When an O atom (bonded to 1 Ga and 2 Zn; 3.27 Å from the defect) at interstitial H (charge +1; as a hydroxyl; nearest metals Ga at 2.4 Å, Zn at 2.7 Å, Zn at 2.9 Å, Zn at 2.9 Å and Ga at 3.1 Å) in low-density amorphous structure of InGaZnO4 at 5.24 grams per cubic centimetre is calculated with LAK on r2SCAN geometries (remark: such values missed their lab check; a learned potential made the glass), the quadrupole coupling C_Q of ¹⁷O is 4.73 MHz.

We ran PBEsol (partly with r2SCAN force constants) + T-matrix and Boltzmann transport on a Cr atom occupying a Ga lattice site in wurtzite GaN (1 × 10^20 defects per cm^3, each with charge +1 and 2 unpaired electrons, no scattering by free carriers, mean over crystal directions) (remark: the same calculation in r2SCAN missed its lab check on dopants that give free carriers; the defect's scattering is probably a little low; leaves out scattering by the defect's spin or reorientation; the change in the bonds probably reaches beyond the atoms calculated; from a small supercell, whose images affect the defect strongly) and found that its lattice thermal conductivity at 300 K (free paths limited by boundaries to 20 nm) is 18.7 W/(m K), its lattice thermal conductivity at 300 K (free paths limited by boundaries to 100 nm) is 48.0 W/(m K) and its lattice thermal conductivity at 300 K (free paths limited by boundaries to 1000 nm) is 104 W/(m K).

We ran HSE06+D3(BJ) on an S vacancy in the near-interface region of amorphous SiO2 on a single MoS2 layer (1.5 Å into the monolayer MoS2 from interface 1, total charge 0, reaction: the S vacancy + H2 → 2 H on its cations) (remark: one path at one site in one model; not checked against measurements) and found that its energy of the initial state relative to the neutral site alone and H2 in the gas is -0.17 eV and its energy of the final state relative to the neutral site alone and H2 in the gas is -0.55 eV.

We ran LC-ωPBE-D3(BJ)/SMD//B3LYP-D4 on Ge–H cleavage of GeH(GeH3)2-H by OH⁻ (germanium cluster model, aqueous) (plus 2 explicit H2O, etchant conc. 1 M, proceeding associatively) (remark: this method missed its lab check; no saddle was found, so a constrained structure stands in for it) and found that its Gibbs energy of the second transition state relative to the separated reactants (Ge-H breaks, 25 °C) is 116.7 kJ/mol.

We ran PBEsol on amorphous-phase Co35Al65 (quenched from the melt) (remark: a learned potential made the glass) and found that its shortest distance from Co to the nearest Co is 2.25 Å, its shortest distance from Co to the nearest Al is 2.23 Å and its shortest distance from Al to the nearest Al is 2.45 Å.

We ran ωB97M-V/C-PCM//B3LYP-D4 on the reaction of Si(NH2)2(OH)-NHSiH3 (Si3N4 cluster model) with two HF in water to break the Si–N bond (associative mechanism, 3 additional explicit waters, preformed etchant complex at 1 mol/L) (remark: this method missed its lab check; probably overstates the barrier, as another protonated group would leave first; ωB97M-V's Si-N barriers are far below those from measured etch rates) and found that its Gibbs energy barrier at 25 °C (largest rise from the reactants or any minimum reached first) is 47.8 kJ/mol and its log10 of the Eyring rate per bond in s⁻¹ (25 °C, 1 mol/L of preassociated etchant) is 4.4.

We ran optB88-vdW on rescaled r2SCAN+rVV10 geometries on (10-10) cleavage of C in P63/mmc (graphite-like lattice, one plane's atoms partitioned between the two half-crystals) (remark: not checked against measurements; may depend on the slab's thickness) and found that its relaxed work of separation (both faces together, in the 1×1 cell) is 6.08 J/m².

When an unsupported Ø 0.57 nm nanowire with [100] axial orientation, made of Ag in Fm-3m (6 atoms/cell) is calculated with RPBE on rescaled r2SCAN geometries (remark: not checked against measurements), the excess energy over the bulk crystal (0 K) is 0.568 eV/atom and the excess energy per nominal surface area (0 K) is 0.71 J/m².

When Si_Mo at a ⟨100⟩-type edge dislocation in Mo in Im-3m (⟨100⟩(011) slip system, dislocation line along ⟨011⟩, one defect every 8.9 Å along the dislocation) is calculated with PBEsol, the distance from Si to its nearest atom (in the bulk) is 2.71 Å and the Löwdin charge of Si (in the bulk) is -0.33 e.

We ran PBEsol on wurtzite ZnO doped with 8.33% Ca on the cation sites ((0001) film, equibiaxial strain +3%, one SQS realization, cell contents Zn44Ca4O48) (remark: not checked against measurements) and found that its electromechanical coupling kt² is 20.3 %.

When the step running along the [1-10] direction on the (110) facet of tungsten silicide (WSi2) (C11b structure, unreconstructed, one layer high, from the vicinal (3 3 -2) surface with terraces 11.7 Å wide, second lowest-energy edge termination in PBEsol at midway chemical potentials, whose least coordinated atom is Si with 5 neighbours, stoichiometric) is calculated with PBEsol, the lowering of the step energy by relaxation (per period) is 324 meV, the number of missing neighbours per period (within 3.13 Å, beyond the terraces') is 4, the step period is 4.53 Å and the step height is 2.27 Å.

We ran optB88-vdW//rev-vdW-DF2 on Pt(CH2CHCH2)(CH2CHCH) adspecies on the Si-terminated (011) surface of PtSi (cell axes b < a < c) (remark: the same calculation in rev-vdW-DF2 missed its lab check) and found that its formation energy (against Pt(s), CH4(g) and H2(g)) is 4.04 eV.

When the recoil ejection of Al from the surface of adsorbate-free Al(100) (kick 25° from the outward normal at a random open azimuth to the Al atom, which has 8 Al-Al bonds to the surface and is outermost, 1.27 nm² cell at 0 K) is calculated with r2SCAN molecular dynamics (remark: this method missed its lab check on differences between elements' cohesive energies), the threshold recoil energy is 5.63 eV and the ratio of the threshold recoil energy to the frozen-atom removal energy is 1.34.

We ran HSE06 + Boltzmann transport with a constant relaxation time on Chevrel-phase LaMo6S8 (r²SCAN geometry) (remark: the same calculation in r2SCAN missed its lab check on Hall coefficients for a constant mean free path; so anisotropic that a polycrystal's value can lie far from the mean) and found that its ordinary weak-field Hall coefficient at 295 K (negative if electron-like) (field along a) is 12.7 ×10⁻¹⁰ m³/C, its ordinary weak-field Hall coefficient at 295 K (negative if electron-like) (field along c) is 58.6 ×10⁻¹⁰ m³/C and its ordinary weak-field Hall coefficient at 295 K (negative if electron-like) (averaged over directions) is 28.0 ×10⁻¹⁰ m³/C.

We ran ωB97M-V//ωB97X-D3(BJ) on the gas-phase dissociation Ge(OH)(OiPr)⁺ → Ge(OiPr)⁺ + OH (remark: not checked against measurements) and found that its dissociation energy at 0 K is 1.59 eV.

We ran r²SCAN on Si substituting for Al at the Σ11 (113)[1-10] symmetric tilt grain boundary in L12 Al3Sc (solute coverage of 0.9 nm⁻²) and found that its shortest Si-Al distance is 2.79 Å, its shortest Si-Sc distance is 2.80 Å, its Bader charge of the Si solute is -1.69 e and its expansion normal to the boundary, relative to the clean one is -0.01 Å.